formula	symmetry	system	functional	remark	result
Ti3Mo4RuN8	Cm	neutral nitrogen monovacancy (site 5 of 8), supercell of 32 atoms	HISS	-	electronic density of states near the Fermi level (within about 0.4 eV) 0.243 states/eV per atom
Au2LiPO4	I-4	-	DFT-LDA	-	electronic density of states near the Fermi level (within about 0.4 eV) 0.458 states/eV per atom
B2 VRu	Pm-3m	-	r2SCAN+rVV10	-	electronic density of states near the Fermi level (within about 0.4 eV) 1.551 states/eV per atom
MgNi3	P-4m2	neutral nickel monovacancy (12-fold site), supercell of 24 atoms	MS-B86bl	-	electronic density of states near the Fermi level (within about 0.4 eV) 1.137 states/eV per atom
La8Ir3Te4Se	R-3m	neutral selenium antisite on the iridium site, supercell of 32 atoms	GGA-PBEsol	-	electronic density of states near the Fermi level (within about 0.4 eV) 0.708 states/eV per atom
ZrMn6GaGe5	P-6m2	Si substituting for Ge (site 4 of 4), 1 in 15	optB88-vdW	-	electronic density of states near the Fermi level (within about 0.4 eV) 0.639 states/eV per atom; spin polarization P close to the Fermi level 21.84 %; total spin magnetic moment of the cell 34.59 μB; maximum spin magnetic moment on a single atom 2.065 μB
CaInGe	P63/mmc	-	GGA-PBEsol	-	electronic density of states near the Fermi level (within about 0.4 eV) 0.217 states/eV per atom; isotropic shear modulus μ (Hill approximation) 26.28 GPa; E_Hill 66.27 GPa; elastic stiffness coefficient c11 91.88 GPa; elastic stiffness coefficient c12 46.45 GPa; elastic stiffness coefficient c13 29.45 GPa
BaMg4In8	C2/m	neutral H interstitial, 26-atom cell	HSE	-	electronic density of states near the Fermi level (within about 0.4 eV) 0.336 states/eV per atom
Ba2TiNbO6	P4/mmm	-	HSE	-	electronic density of states near the Fermi level (within about 0.4 eV) 0.179 states/eV per atom
Ca2InGaN2	P4mm	Y substituting for Ca (site 1 of 2), 1 in 8	optB86b-vdW	doubtful	electronic density of states near the Fermi level (within about 0.4 eV) 0.112 states/eV per atom
Sn3Ge4Si5	Cm	antimony substitutional on tin (next to 2 Ge, 1 Si and 1 Sn), 1 out of 6	GGA-PBEsol	doubtful: it relaxed to a cell whose proportions differ from the given one's by over 8%	electronic density of states near the Fermi level (within about 0.4 eV) 0.218 states/eV per atom
Mg2Y3Au2AgIn	Cm	copper substitutional on gold, 1 out of 6	r²SCAN	-	electronic density of states near the Fermi level (within about 0.4 eV) 0.632 states/eV per atom
VTiCN	R3m	neutral nitrogen monovacancy (next to 3 Ti and 3 V), supercell of 32 atoms	HSE	-	electronic density of states near the Fermi level (within about 0.4 eV) 0.338 states/eV per atom
Ta4Cr3	P6/mmm	neutral chromium monovacancy, supercell of 28 atoms	GGA-PBEsol	-	electronic density of states near the Fermi level (within about 0.4 eV) 1.001 states/eV per atom
Mn3GeC	R-3m	Pb substituting for Ge, 1 in 7	r²SCAN	-	electronic density of states near the Fermi level (within about 0.4 eV) 0.498 states/eV per atom; spin polarization P close to the Fermi level -44.09 %; total spin magnetic moment of the cell 74.36 μB; maximum spin magnetic moment on a single atom 3.365 μB
Zr4Mo4CN7	Pm	neutral N vacancy (site 1 of 7), 32-atom cell	r2SCAN+SOC	-	electronic density of states near the Fermi level (within about 0.4 eV) 0.393 states/eV per atom
TaNb4VC3	P3m1	boron substitutional on carbon (next to 3 Nb and 3 V), 1 out of 12	r²SCAN	-	electronic density of states near the Fermi level (within about 0.4 eV) 0.449 states/eV per atom
FeOs2RuAl8	Pm	-	r²SCAN	-	electronic density of states near the Fermi level (within about 0.4 eV) 0.284 states/eV per atom; spin polarization P close to the Fermi level 15.86 %; maximum spin magnetic moment on a single atom 1.663 μB; mixing energy relative to OsRuAl4 and FeOsAl4 in the Pmc21 structure -8.037 meV per atom
FeSeF	P3m1	-	rev-vdW-DF2	-	electronic density of states near the Fermi level (within about 0.4 eV) 0.944 states/eV per atom; spin polarization P close to the Fermi level -32.76 %; maximum spin magnetic moment on a single atom 2.761 μB
Mg2Pt3Al	Cmmm	cadmium substitutional on magnesium (site 3 of 3), 1 out of 12	r2SCAN+D3(BJ)	-	electronic density of states near the Fermi level (within about 0.4 eV) 0.223 states/eV per atom
SrPdP	I41md	oxygen substitutional on phosphorus, 1 out of 10	HISS	-	electronic density of states near the Fermi level (within about 0.4 eV) 0.293 states/eV per atom
Pd3Au4Bi	I4/mmm	-	EV93	-	electronic density of states near the Fermi level (within about 0.4 eV) 0.442 states/eV per atom
Cu6SnO8	Fm-3m	neutral O vacancy, 30-atom cell	HSE	-	electronic density of states near the Fermi level (within about 0.4 eV) 0.273 states/eV per atom
Ti3AlC	Cmcm	-	optPBE-vdW	-	electronic density of states near the Fermi level (within about 0.4 eV) 0.718 states/eV per atom